Calculated properties

When La2MnPdO6 in P2_1/c is calculated with r²SCAN (remark: the magnetic order is undecided), the largest atomic moment is 2.62 μB, the magnetisation is 0.00 T and the lead of parallel spins over the best other order is -1 meV per magnetic atom.
When CaLaNiFeO6 in Pc is calculated with r²SCAN, the largest atomic moment is 2.76 μB, the magnetisation is 0.53 T and the lead of parallel spins over the best other order is 13.3 meV per magnetic atom.
When KMoO3 in Pm-3m is calculated with r²SCAN (remark: the magnetic order is undecided), the largest atomic moment is 0.08 μB, the magnetisation is 0.03 T, the size of the spin polarisation at Fermi level is 4 % and the lead of parallel spins over the best other order is 0.0 meV per magnetic atom.